Computed values

At the r²SCAN+rVV10 level, Ni<sub>Ag</sub> in AgCu<sub>2</sub>PS<sub>4</sub> (space group Pmn2<sub>1</sub>) (1 out of 4) shows a total magnetization of the cell of 1 Bohr magnetons and a highest spin magnetic moment among all atomic sites of 0.846 Bohr magnetons.

According to SCAN+rVV10, the (010) facet of Mg<sub>2</sub>Ir<sub>3</sub>Zn<sub>3</sub> (space group Amm2) (17.8-Å-thick slab) has a work function Φ of 4.74 eV.

At the HISS level, the (100) facet of YNbAsO (space group P4/nmm) (5.9-Å-thick slab) shows a work function Φ of 3.62 eV.

At the r2SCAN level, a sheet of CrSeI (space group Pmmn) (2 layers) shows a VBM depth below vacuum of 5.74 eV.

According to r2SCAN, Ba<sub>La</sub> in MgLa<sub>2</sub>GeO<sub>6</sub> (space group R-3) (1 out of 6) has a substitutional energy of 4.29 eV.

At the r²SCAN+D3(BJ)-ATM level, a neutral Cu vacancy in ZrCu4Zn (space group F-43m) (24-atom cell) shows an electronic density of states near the Fermi level (within about 0.4 eV) of 0.383 states/eV per atom.

At the HSE06 level, the (110) surface of Rh2NiAl (space group Fm-3m) (6.2 Å film) shows an electronic density of states near the Fermi level (within about 0.2 eV) of 0.298 states/eV per atom, an electron spin polarization in an energy window around E<sub>F</sub> of -19.87 % and a highest spin magnetic moment among all atomic sites of 1.367 Bohr magnetons.

According to r²SCAN+rVV10, the (110) facet of Ga<sub>2</sub>V<sub>2</sub>O<sub>7</sub> (space group C2/m) (9.7-Å-thick slab) has an EA of 4.49 eV.

According to HSE06, the (010) facet of LaBrI<sub>2</sub> (space group P2<sub>1</sub>/m) (11.4-Å-thick slab) has a calculated band gap of 3.46 eV.

According to r2SCAN, Mo<sub>Hf</sub> (site 2 of 2) in Hf<sub>2</sub>Zr<sub>2</sub>WC<sub>5</sub> (space group R3m) (1 out of 6) (remark: doubtful: the cells may differ in a second way, such as a distortion that only some of them made, so their differences needn't come from the stated change) has a substitutional energy of 2.26 eV.

According to PBEsol, the (110) facet of LaScAl<sub>2</sub> (space group P4/mmm) (10.0-Å-thick slab) has an electronic density of states near the Fermi level (within about 0.2 eV) of 0.682 states/eV per atom.

According to PBEsol, Hf2Fe3Sn (space group P63/mmc) (remark: without LO-TO splitting) has an ω<sub>max</sub>(Γ) of 325 cm-1.